Computed values

## bare Ru(0001) surface, reaction Hf(NMe2)4 → C8H23HfN4* + H* (by C-H scission; Hf(NMe2)4 = tetrakis(dimethylamido)hafnium) at a full inhibitor layer of ethanol (bound by EtOH → C2H5O* + ½ H2; 5.7 per nm²), less one molecule per cell,, supercell area of 1.57 nm²
r2SCAN+rVV10 results
remark: an unconfirmed saddle; the inhibitors move aside, over an unknown barrier
Bader partial charge on the reacting C atom in the transition-state structure: 0.28 e
Bader partial charge on the reacting H atom in the transition-state structure: -0.11 e